Simulation summary

| crystal | system | method | remark | result |
|---|---|---|---|---|
| Si–Si cleavage step in silicon wet etching by aqueous OH⁻ with N(CH3)4⁺ (cluster model Si(SiH3)F2-SiH3) | associative reaction path, 1 M etchant as a preformed complex, 3 added explicit waters | r2SCAN-D4/SMD//B3LYP-D4 | this method missed its lab check; in ωB97M-V/SMD it lies below a neighboring minimum, so is no barrier from that side | Gibbs energy change at 25 °C on going from the separated reactants to transition state 1 (Si-O formation accompanied by 2 H transfers) 19.3 kJ/mol |
| an isolated pair of neutral S and Zr atoms | lowest electronic state found, classical scattering by the repulsive part of the potential, S striking Zr at rest, by laboratory energy | scalar-relativistic r2SCAN | not checked against measurements | nuclear stopping cross section at 135 eV 205 eV Å²; nuclear stopping cross section at 405 eV 372 eV Å²; nuclear stopping cross section at 1351 eV 602 eV Å²; nuclear stopping cross section at 4054 eV 866 eV Å² |
| intermediate in the aqueous oxidation of the Si-H bond of SiH2(GeH3)-H (a cluster model of SiGe) by H2O2 | 3 further explicit waters, etchant at 1 mol/L, multistep oxidation; at this point: adduct | B3LYP-D4/C-PCM | - | Si–H_LG distance (LG: leaving group) 1.546 Å; interatomic distance between Si and O in the new bond 2.032 Å; angle subtended at the central atom by the added group and the leaving group 176 degrees |
| adsorbate-free Cu(111) | reaction RuO4 → RuO3* + O* (dissociative adsorption), 0.88 nm² simulation cell | r2SCAN+rVV10 | a structure isn't fully relaxed | ΔZPE of reaction (separated reactants → product) -0.04 eV |
| amorphous In-Ga-O with In:Ga = 1:1 | O atom (neighbours Ga at 1.93 Å (which has 4 O), In at 2.08 Å (5 O), In at 2.22 Å (6 O), In at 2.32 Å (6 O); 2.05 Å from the defect) at an O vacancy (charge +2; the missing O was bonded to 4 In; nearest metals In at 2.1 Å, In at 2.2 Å, In at 2.5 Å, In at 2.7 Å and Ga at 3.7 Å) | LAK ΔSCF on r2SCAN geometries | not checked against measurements; a learned potential made the glass; without the cell's charged background, about 0.2 eV higher per unit of positive charge | O 1s core-level binding energy shift relative to the O average in the defect-free film 0.52 eV |
| the aqueous cleavage of the Si-O bond of SiF3-OSi(OH)3 (a cluster model of SiO2) by NH2O⁻ | 3 further explicit waters, etchant at 1 mol/L, associative path | r2SCAN-D4/SMD//B3LYP-D4 | this method missed its lab check | ΔG of the reactant complex vs. separated reactants (25 °C) -42.6 kJ/mol; Gibbs free energy difference ΔG at 25 °C of transition state 1 (Si-O formation accompanied by H transfer) with respect to the sum of the isolated reactants -34.5 kJ/mol; ΔG for forming the first intermediate, an adduct, from the separate reactants at 25 °C -80.9 kJ/mol; relative Gibbs energy of the adduct INT2 (25 °C, separated reactants as zero) -62.6 kJ/mol; Gibbs energy ΔG at 25 °C of the third intermediate (an adduct) referenced to infinitely separated reactants -91.3 kJ/mol; TS4 free energy referenced to the infinitely separated reactants (Si–O bond rupture and H transfer, 25 °C) -42.9 kJ/mol |
| isolated system of one neutral gallium atom and one neutral indium atom | lowest electronic state found, head-on collision, vs. center-of-mass energy | scalar-relativistic LDA | not checked against measurements | internuclear separation at closest approach for E = 1000 eV 0.633 Å; internuclear separation at closest approach for E = 3000 eV 0.4565 Å |
| gaseous ZnCl(dmp)⁺ | doublet, cation of: chloro(3-dimethylaminopropyl)zinc | ωB97X-D3(BJ) | - | distance between Zn and Cl 2.076 Å; Zn–C distance (center to ligand) 2.313 Å; distance between Zn and N 1.989 Å; C–Zn–Cl interatomic angle 119 degrees; C–Zn–N interatomic angle 87 degrees; Cl–Zn–N interatomic angle 154 degrees |